HfTiVTe6 in P3m1 (+1.6% biaxial strain in the (0001) plane) was studied in TM, where its magnetic moment per atom equals 0.14 μB per atom.
Within LDA, CrCu₃ in #59 (at the lattice parameters of CrRh₃) is found to have a magnetic moment per atom of 0.91 μB per atom.
MgFe₂TaO₆ in #146 was studied in HSE06 (remark: not the ground state), where its magnetic moment per atom equals 0.90 μB per atom.
Within r²SCAN, NiWO₄ in #13 (at 2 gigapascals) is found to have a magnetic moment per atom of 0.33 μB per atom.
MnRh5Co2 in I4/mmm was studied in HSE06, where its magnetic moment per atom equals 1.36 μB per atom.
Within r²SCAN, CrIn2Se2S2 in Imma (spins alternating (110) planes) is found to have a magnetic moment per atom of 0.00 μB per atom.
Within MVS, MnS₂ in #164 (under biaxial strain of +1.2% in the (0001) plane) is found to have a magnetic moment per atom of 1.00 μB per atom.
Within WC, MnAl in Pm-3m (+0.75% uniaxial strain along [111]) is found to have a magnetic moment per atom of 0.94 μB per atom.
Within LDA, Ta₄FeCu₃ in #123 (at the lattice parameters of Zr₄FeCu₃) is found to have a magnetic moment per atom of 0.14 μB per atom.
Within HSE06, CuNb₂O₆ in #12 (remark: not the ground state) is found to have a magnetic moment per atom of 0.11 μB per atom.
Cs₂RuCl₂Br₄ in #139 was studied in PBEsol+SOC, where its magnetic moment per atom equals 0.22 μB per atom.
Within PBEsol, TaMnRhPt in #47 (parallel spins) is found to have a magnetic moment per atom of 0.53 μB per atom.
Within BLYP, Fe2PtB2 in P4/mbm is found to have a magnetic moment per atom of 0.80 μB per atom.
Within r2SCAN+D3(BJ), HgVS₂ in #26 (ferromagnetic (100) sheets with alternating magnetization) is found to have a magnetic moment per atom of 0.00 μB per atom.
Within r²SCAN, FeTe in #63 is found to have a magnetic moment per atom of 0.00 μB per atom.
Within PBEsol+SOC, CoRu₅Sn₆ in #12 (remark: doubtful) is found to have a magnetic moment per atom of 0.19 μB per atom.
Co5Ge3 in Cmmm (+2.4% biaxial strain in the (010) plane, other dimensions held) was studied in GAM, where its magnetic moment per atom equals 0.28 μB per atom.
Within LDA, U₂CoPtPb in #26 is found to have a magnetic moment per atom of 0.48 μB per atom.
RuFeCo₄ in #47 (at the lattice parameters of RuFeIr₄) was studied in r²SCAN, where its magnetic moment per atom equals 2.01 μB per atom.
CaCrRh2 in P4/mmm (at 6 GPa) was studied in LDA, where its magnetic moment per atom equals 0.00 μB per atom.
Within HSE06, RuTi₂O₆ in #149 (under biaxial strain of -1.5% in the (0001) plane) is found to have a magnetic moment per atom of 0.22 μB per atom.
Within rev-vdW-DF2, V₂MoSe₆ in #187 (+2% [112̄0] uniaxial strain, lateral dimensions fixed) is found to have a magnetic moment per atom of 0.19 μB per atom.
Within r²SCAN, Mn6S4SeTe in Cm (remark: not the ground state) is found to have a magnetic moment per atom of 2.50 μB per atom.
MoAu₄ in #12 was studied in r2SCAN+SOC, where its magnetic moment per atom equals 0.00 μB per atom.